DFT results

crystal	space group	theory	ε<sub>∞</sub>	frequency of the lowest-lying optical mode [cm-1]	maximum phonon frequency ω<sub>max</sub> at Γ (with NAC) [cm-1]
Na3ScF6	P21/c	r2SCAN	1.98	26	590